- GaAl7N8 (Cm), Ba on Al's site, an ordered alloy, on the 2a site with 4 N neighbours at a mean 1.90 Å: DD-RSH-CAM (remark: a lower state may be missing; this method missed its lab check) transition level above valence band (0/-1) 2.23 eV, transition level below conduction band (0/-1) 3.76 eV
- silicon vacancy (V_Si) in the vicinity of the Si(001)-Al2O3 interface, 1.8 Å into the Si from interface 2, the lower (001) face of Si against Al2O3, at a site bonded to 4 Si: HSE (remark: one site in one model; one charge is only metastable; the defect moves or rebonds away from this site; includes a wider rearrangement of the stack; this method missed its lab check) transition level above valence band of Si (+1/0) -0.80 eV, transition level below conduction band of Si (+1/0) 1.93 eV, transition level above valence band of amorphous Al2O3 (+1/0) 2.62 eV, transition level below conduction band of amorphous Al2O3 (+1/0) 2.82 eV
- InGaZnO4 in the amorphous state, In atom (neighbours O at 2.02, 2.07, 2.22 and 2.22 Å; H at 1.74 Å; nearest metal Ga at 3.00 Å; 1.74 Å from the defect) at an O vacancy holding one H (charge -1; as H on metal; the missing O was bonded to 3 In; nearest metals In at 1.7 Å, In at 1.8 Å, In at 2.2 Å, Zn at 3.1 Å and In at 3.2 Å): LAK ΔSCF on r²SCAN geometries (remark: not checked against measurements; a learned potential made the glass; it may ionize in a larger cell; metals trap two of the electrons, and in HSE06 such forms are almost never as stable as charge +1; without the cell's charged background, about 0.2 eV higher per unit of positive charge) core-level In 3d binding-energy shift (relative to its element's mean in the defect-free film) -0.66 eV
- elementary reaction SiH2I2* → SiH2I* + I* on the Si-terminated (111) surface of C54-phase TiSi2 at a preadsorbed F coverage of 15.4 nm⁻², supercell area of 1.36 nm²: rev-vdW-DF2 (remark: the layer has a lower arrangement that the search missed; the surface itself rearranges; counts from the reactant's rearranged layer; the top may be too high, as its layer is in a higher form than the reactant's; may include a further rebuilding of the surface) Si-I distance in the transition state (breaking bond) 2.61 Å, magnitude of the transition state's imaginary frequency (rigid slab) 69 cm-1, net Bader charge on the adsorbate in the transition state 0.10 e, zero-point correction to the forward barrier -0.02 eV
- wurtzite gallium(III) nitride (P6_3mc), Al-Mn pair (AlGa–MnGa), charge -1, spin 5/2, about C1 symmetry, nucleus: Ga with 4 N at 1.90 to 1.96 Å, 3.18 Å from the atom with the most spin: r²SCAN on HSE06 geometries (remark: the isotropic part lacks core polarization; in a test radical the isotropic part was over 25% off the all-electron value) isotropic ⁶⁹Ga hyperfine coupling a 10.4 MHz, axial ⁶⁹Ga hyperfine coupling b (A∥ = a + 2b) 0.53 MHz
- MgO (Fm-3m), Ga on Mg's site next to a vacancy of Mg, charge 0, spin 1/2, about Cs symmetry: HSE (remark: HSE06, which gave the structure, may spread the hole too far) net spin on all the Ga atoms 0.00 electrons, net spin on all the Mg atoms -0.02 electrons, net spin on all the O atoms 1.02 electrons
- B4 zinc(II) oxide, Ga-vacancy pair (GaZn–VZn), most stable geometry for each charge state: HSE (remark: not checked against measurements) relaxation volume (charge -1, Fermi level at the valence band top) 0.6 Å³, relaxation volume (charge -1, Fermi level at the conduction band bottom) -2.0 Å³, slope of the formation energy with tensile biaxial strain in the (001) plane (charge -1, Fermi level at the valence band top) -13 meV/%, slope of the formation energy with tensile strain under uniaxial stress along [100] (charge -1, Fermi level at the valence band top) -4 meV/%
- dissociation of adsorbed HCOOH into adsorbed COOH and H on Ru(10-15) with 1.8 preadsorbed Cp ligands per nm², supercell area of 1.69 nm²: rev-vdW-DF2 (remark: not checked against measurements) reaction energy (each species adsorbed separately) -0.83 eV
- Si2N2O on Si(001), Si dangling bond (backed by three Si, a centre of the Pb family) near the interface, 0.8 Å into the Si from interface 1, total charge 0, reaction: Si• + H2 → Si-H + H: LC-ωPBE (remark: one path at one site in one model; an end point may not be fully relaxed; the same calculation in HSE06 missed its lab check) reaction energy from separated reactants to separated products 1.16 eV
- In2O3 in the amorphous state, O atom (bonded to 3 In; 3.43 Å from the defect) at an O vacancy (charge +2; the missing O was bonded to 3 In; nearest metals In at 2.2 Å, In at 2.3 Å, In at 2.4 Å, In at 3.1 Å and In at 3.2 Å): r²SCAN (remark: not checked against measurements; a learned potential made the glass; without the cell's charged background, about 0.2 eV higher per unit of positive charge; with the core hole its sign may differ) initial-state O 1s binding-energy shift (relative to its element's mean in the defect-free film) -0.26 eV, initial-state O 1s binding-energy shift (relative to the same atom without the defect) 0.15 eV
- SiF2I2 adsorbed on the Si/Ti-terminated Ti5Si3(0001) surface: r²SCAN+rVV10//rev-vdW-DF2 (remark: the same calculation in rev-vdW-DF2 missed its lab check; run without spin, with rev-vdW-DF2's change with spin added; the program warned about an electronic state; an adsorbate has partly split) adsorption energy (negative if bound) -2.72 eV, formation energy (against HF(g), SiH4(g), HI(g) and H2(g)) -6.71 eV
- amorphous In-Ga-O with In:Ga = 1:5, O atom (bonded to 3 Ga; 2.87 Å from the defect) at interstitial H (charge -1; as H on metal; nearest metals Ga at 1.6 Å, Ga at 2.3 Å, Ga at 2.4 Å, Ga at 2.8 Å and Ga at 3.0 Å): HSE06 on r²SCAN geometries (remark: such values missed their lab check; a learned potential made the glass; usually not the lowest form at this charge) quadrupole coupling C_Q of ¹⁷O 5.27 MHz
- MgSiO3 in the amorphous state, reaction Si-O + HBr → Si-Br + H-O of one molecule with one Si-O bond, 3 typical bonds, averaged: r²SCAN on r²SCAN+rVV10 geometries (remark: the same calculation in r2SCAN+rVV10 missed its lab check on reaction energies; a learned potential made the glass; the search is unsure in glasses with a metal; many such bonds gave no path; at some sites the attacked bond doesn't fully break; at some sites it includes a lasting rearrangement of the glass) reaction energy (from the free gas and the empty glass, negative if favourable) 1.76 eV
- amorphous In-Ga-O with In:Ga = 1:2, In atom (bonded to 5 O; 2.89 Å from the defect) at an O vacancy holding one H (charge -1; as H on metal; the missing O was bonded to 1 In and 2 Ga; nearest metals Ga at 1.7 Å, Ga at 1.9 Å, In at 2.2 Å, In at 3.2 Å and Ga at 3.5 Å): LAK on r²SCAN geometries (remark: such values missed their lab check, which had only other elements; a learned potential made the glass; the structure isn't a minimum in HSE06; metals trap two of the electrons, and in HSE06 such forms are almost never as stable as charge +1) quadrupole coupling C_Q of ¹¹⁵In -158 MHz
- a-InGaZnO (In:Ga:Zn = 10:1:1), O atom (bonded to 3 In and 1 Zn; 2.81 Å from the defect) at an O vacancy holding two H (charge +2; as one H on metal and a hydroxyl; the missing O was bonded to 3 In and 1 Ga; nearest metals Ga at 1.8 Å, In at 2.2 Å, In at 2.5 Å, In at 2.8 Å and In at 3.6 Å): r²SCAN (remark: not checked against measurements; a learned potential made the glass; includes a lasting rearrangement of the glass; without the cell's charged background, about 0.2 eV higher per unit of positive charge; with the core hole its sign may differ) initial-state O 1s binding-energy shift (relative to its element's mean in the defect-free film) 0.73 eV, initial-state O 1s binding-energy shift (relative to the same atom without the defect) -0.05 eV
- Sn-substituted ZrO2 with the tetragonal P42/nmc structure and an Sn cation fraction of 6.25%, coherent with the (111) plane of the polar phase at +2% biaxial strain, in its own most stable orientation, one SQS supercell (Zr30Sn2O64): r²SCAN+rVV10 (remark: the tetragonal cell is distorted, and is tetragonal only on average) volume per cation site 34.31 Å³, mean in-plane stress (positive if tensile) 2.6 GPa